| Crystal | Symmetry | System | Method | Remark | Result |
|---|---|---|---|---|---|
| HfTaTi2O8 | No. 12 | (001) biaxial strain, ε∥ = +4.5%, ε⊥ = 0 | DFT-r2SCAN | - | density of states within about 0.4 eV of the Fermi level 0.214 states/eV per atom; spin polarisation near the Fermi level 94.13 %; largest spin moment on one atom 0.461 μB; energy relative to the unstrained cell 71.01 meV/atom; mean in-plane stress, positive in tension 20.66 GPa |
| CdSiAs2 | No. 8 | - | DFT-HSE06 | - | density of states within about 0.4 eV of the Fermi level 0.173 states/eV per atom |
| Ba2CuAuAs2 | No. 12 | - | mBEEF | - | density of states within about 0.4 eV of the Fermi level 0.130 states/eV per atom |
| HfTiSn4Al6 | No. 121 | lattice fixed to that of HfTiGa4Al6 | v2-sregTM | - | density of states within about 0.4 eV of the Fermi level 0.377 states/eV per atom |
| Pt2Ni3TiAl6 | No. 38 | +2.25% [100] uniaxial strain | DFT (LDA) | doubtful: the average over energy may be far from the value at the Fermi level itself, and can even change the other way | density of states within about 0.4 eV of the Fermi level 0.474 states/eV per atom |
| Nb6Pt7 | No. 166 | - | PBEsol+SOC | - | density of states within about 0.4 eV of the Fermi level 0.882 states/eV per atom |
| CdSnAs2 | Ama2 | -0.75% biaxial strain in the (001) plane | DFT-PBEsol | - | density of states within about 0.4 eV of the Fermi level 0.133 states/eV per atom; energy relative to the unstrained cell 0.663 meV/atom; mean in-plane stress, positive in tension -0.460 GPa |
| WAg12 | Im-3 | - | DFT-HSE06 | - | density of states within about 0.4 eV of the Fermi level 0.382 states/eV per atom |
| Sc4Ni6SiGe | No. 164 | - | DFT (LDA) | - | density of states within about 0.4 eV of the Fermi level 0.632 states/eV per atom |
| InBi4Se7 | P-3m1 | -2% biaxial strain in the (0001) plane | r2SCAN+D3(BJ) | doubtful: the average over energy may be far from the value at the Fermi level itself, and can even change the other way | density of states within about 0.4 eV of the Fermi level 0.225 states/eV per atom |
| FePd2Au | No. 123 | parallel spin configuration | AM05 | - | density of states within about 0.4 eV of the Fermi level 0.704 states/eV per atom; spin polarisation near the Fermi level -52.03 %; largest spin moment on one atom 3.058 μB |
| VTi5C6 | No. 12 | biaxially strained by +1.5% in the (100) plane | DFT-r2SCAN | - | density of states within about 0.4 eV of the Fermi level 0.246 states/eV per atom; energy relative to the unstrained cell 8.034 meV/atom; mean in-plane stress, positive in tension 8.658 GPa |